DFT results

Crystal & Space group & Functional & Average volume per atom [A^3/atom] \\
\hline
MnNiGe & Cmcm & SevenNet-0 (machine-learned potential) & 12.6 \\